compound	space group	system	measured	functional	remark	result
Zn3SSeTe	P3m1	-	-	HSE	-	calculated smallest direct gap 1.310 eV
ReThB$_4$	Cmmm	(010) surface plane, slab thickness = 4.8 Å	-	PET-MAD-S 1.6 (machine-learned potential)	-	surface energy 2.46 J/m2
3R-InAgO$_2$	-	(10-10) surface plane, slab thickness = 4.8 Å	-	PW91	-	work function 5.58 eV
alpha-MoGe$_2$	-	(001) surface plane, slab thickness = 12.8 Å	-	GGA-PBEsol	-	surface energy 2.44 J/m2
GaInSSe	R3m	two-dimensional crystal, number of layers: 1	-	LDA	doubtful	electron affinity 4.68 eV
rock-salt AgBr	Fm-3m	(001) surface plane, slab thickness = 14.6 Å	AgBr (Fm-3m): ionisation energy = 6 eV (photoemission threshold)	HSE06@PBE	-	ionization energy 6.41 eV
GaInPAs	P3m1	neutral $\mathrm{V_{As}}$ (next to 3 Ga and 1 In), calculated in a cell of 32 atoms	-	GGA-PBEsol	doubtful	net spin moment of the cell 0.003 μB; largest spin moment on one atom 0.000 μB
Pd$_4$Pt$_2$Si$_3$	Amm2	$\mathrm{Sb_{Si}}$ (next to 5 Pd and 4 Pt), 16.7% Sb doping	-	GGA-PBE	-	density of states within about 0.4 eV of the Fermi level 0.210 states/eV per atom
PtNi	P-6m2	(11-20) surface plane, slab thickness = 5.4 Å	-	vdW-DF-cx	doubtful: it includes the strain energy of another functional's geometry	surface energy 2.65 J/m2
SbGaSe$_2$Te	R3m	-	-	revPBE+D3(BJ)	doubtful: it includes the strain energy of another functional's geometry	formation energy -0.30 eV/atom
Al$_4$ZnMgO$_8$	F-43m	-	-	GGA-PBE	doubtful: it includes the strain energy of another functional's geometry	formation energy -2.77 eV/atom
MoNbS$_2$Se$_2$	P-6m2	neutral $\mathrm{V_{Nb}}$, calculated in a cell of 24 atoms	-	PBE+D3(BJ)	-	density of states within about 0.4 eV of the Fermi level 0.383 states/eV per atom
NiFeF$_4$	Cmmm	-	-	PET-OMat-S (machine-learned potential)	-	shear modulus (Hill average) 37.21 GPa; Young's modulus (Hill average) 99.33 GPa
KCl	-	(110)-oriented film, thickness of about 9 Å, with substitution of the outermost K by Cs	-	HSE06@PBE	-	calculated band gap 5.07 eV
Ga$_3$PAs$_2$	P3m1	+0.5% biaxial strain in the (0001) plane ({111} of the parent cubic lattice)	-	GGA-PBE	-	calculated widest gap near the Fermi level 0.490 eV; calculated gap between filled and empty levels 0.490 eV
BeCdSn2P4	I-4	(100) surface, 8.5 Å film	-	r²SCAN	-	electron affinity 3.90 eV